First-principles data

r²SCAN predicts that a neutral S interstitial in La3CrAlS7 in P63 (24-atom cell) has a net μ_spin per cell of 8 Bohr magnetons and a largest local magnetic moment (spin contribution) of 3.447 Bohr magnetons.
GGA-PBEsol gives a chlorine-on-oxygen substitution (Cl(O)) (site 1 of 3) in B-vanadia in #15 (dopant: Cl, 5%) a net μ_spin per cell of 0.972 Bohr magnetons and a largest local magnetic moment (spin contribution) of 0.313 Bohr magnetons.
HLE16 gives Mg25Mn2Se27 in #119 (dopant pair: middle) a net μ_spin per cell of 10 Bohr magnetons and a largest local magnetic moment (spin contribution) of 4.576 Bohr magnetons.
LDA+U predicts that a neutral tungsten-site vacancy (VW) in FeWO4Cl in #129 (supercell size: 28 atoms) (remark: not the ground state) has a net μ_spin per cell of 14 Bohr magnetons and a largest local magnetic moment (spin contribution) of 3.304 Bohr magnetons.